{"compound": "Ga4Se3S", "space_group": "P3m1", "system": "Zn substituting for Ga (site 2 of 4), under +2% of biaxial strain in the (0001) plane, 6.25% Zn", "method": "PBE+D3(BJ)", "lattice constant a [Å]": 3.812, "unit-cell parameter c [Å]": 15.29, "doped-site bond distance d_avg, averaged over the 4 nearest neighbours [Å]": 2.399, "ΔV/V (per-atom volumes) [%]": -1.647}
{"compound": "Ge4TeSe3", "system": "sheet", "method": "DFT-PBE", "valence band maximum below the vacuum level [eV]": 4.41}
{"compound": "CaYAsS", "space_group": "P4/mmm", "method": "DFT-PBEsol", "volume [Å^3/atom]": 23.1}
{"compound": "CrMo2N3", "space_group": "P-6m2", "system": "neutral N self-interstitial, 24 atoms per supercell", "method": "DFT (LDA)", "DOS within ~0.4 eV of E_F [states/eV per atom]": 0.550, "total spin magnetic moment of the cell [μ_B]": 0.000, "largest on-site spin moment [μ_B]": 0.000}
{"compound": "SiGe3O8", "space_group": "C2", "system": "neutral vacancy on the O sublattice (site 4 of 4), 24 atoms per supercell", "method": "WC", "theoretical widest gap in the density of states around E_F [eV]": 4.029, "theoretical E_gap (HOMO-LUMO) [eV]": 4.029}
{"compound": "PtZrSi2", "space_group": "Pmn21", "method": "DFT-PBE", "lattice constant a [Å]": 4.091, "b-axis lattice constant [Å]": 5.823, "unit-cell parameter c [Å]": 5.350, "density [g/cm^3]": 8.925, "⟨d_NN⟩ [Å]": 2.594, "min. internuclear distance [Å]": 2.526}
{"compound": "Co7Sc4Ge6", "space_group": "Im-3m", "system": "neutral vacancy on the Sc sublattice, vs. pure elements, 34 atoms/cell", "method": "DFT (LDA)", "E_form [eV]": 4.27}
{"compound": "CdLi3", "space_group": "Fm-3m", "system": "(110) slab, 9.3 Å thick film", "method": "DFT-PBEsol", "⟨d_NN⟩ [Å]": 2.812, "z_max − z_min of the slab's atomic positions [Å]": 7.474, "min. internuclear distance [Å]": 2.782}